Simulation summary

## MgIn2Se4 in I-4, (100) surface
r²SCAN+rVV10 results
surface energy γ: 0.65 J m⁻²

## CsAgZrS3 in Cmcm, (130) surface
r²SCAN+rVV10 results
surface energy γ: 0.47 J m⁻²

## SnNi2Te2 in P6_3/mmc, #194, (0001) surface
the study of adsorption in HSE06+D4 (starting from r²SCAN's structures) results
COOH adsorption energy (HSE06+D4): -0.13 eV
HCOO adsorption energy (HSE06+D4): -0.06 eV
ΔE_ad(COOH) − ΔE_ad(HCOO) from D4-corrected HSE06: -0.07 eV

## Mg2Hf in P-3m1
r²SCAN results
ΔE_f: 0.10 eV per atom

## NdLaCs2Se4 in P2/m, #10
r²SCAN+rVV10 results
cell volume per atom: 35.0 Å3/atom

## Cd18Zr36N19 in P3m1, #156
GGA-PBEsol results
cell volume per atom: 16.9 Å3/atom

## In3Pr7O2 in Cmmm, #65
r²SCAN results
cell volume per atom: 26.2 Å3/atom

## NbRaO3 in P6_3/mmc, #194, (10-11) surface
r²SCAN+rVV10 results
surface energy γ: 1.34 J m⁻²

## InAu3AgPd5 in P4/nmm, #129, (113) surface
r²SCAN results
surface energy γ: 1.31 J m⁻²

## BiTa5Hf2Rb in P4/nmm, #129, (001) surface
r²SCAN+rVV10 results
surface energy γ: 0.16 J m⁻²

## AgNdOS in P4/nmm, #129
r²SCAN results
cell volume per atom: 18.2 Å3/atom

## Mn(AsF6)2 in R-3
r²SCAN+U+rVV10 results
sliding energy barrier: 0.94 meV/Å^2
interlayer sliding barrier (at the harder gap if there are two): 0.94 meV/Å^2

## ZnMo2O7 in P21/c
HSE06 results
computed direct gap E_g^dir: 4.97 eV

## AgY3O6 in P-1, #2
r²SCAN results
net magnetization: 0.00 Bohr magnetons per atom

## SmLaO2I2 in Pmma, #51
r²SCAN results
shear modulus μ: 17 GPa
modulus of elasticity in tension: 42 GPa

## RhBa2H6 in I4/mmm, #139
r²SCAN results
cell volume per atom: 14.4 Å3/atom

## TcW7TaLu15O48 in P1, #1
r²SCAN results
cell volume per atom: 11.9 Å3/atom

## TaMgBiO6 in P4_2nm, #102
r²SCAN+rVV10 results
cell volume per atom: 12.0 Å3/atom

## GeSi14C15 in Cm, B on C's site
r²SCAN+rVV10, against HSE06's band edges results
E_C − E_D: 2.27 eV
acceptor transition level relative to the valence band maximum: 1.08 eV
depth of the defect's deepest level from the nearer band edge: 1.08 eV
peak position of the acceptor luminescence band: 1.40 eV
classical capture barrier height in the configuration coordinate diagram: 1.49 eV

## Pt8Al in I4/mmm
r²SCAN results
ΔE_f: -0.34 eV per atom

## Sn2GaY in Cmcm, #63, (010) surface
r²SCAN results
surface energy γ: 0.83 J m⁻²

## ZrCd2Ca2Si3O12 in I4_1/acd, #142
r²SCAN results
cell volume per atom: 11.6 Å3/atom

## Nd2GeO4 in C2/m, #12
r²SCAN results
static relative permittivity ε_r screening a point charge: 13.7

## Nd4O5Se in P-3m1, (01-13) surface
r²SCAN results
surface energy γ: 0.97 J m⁻²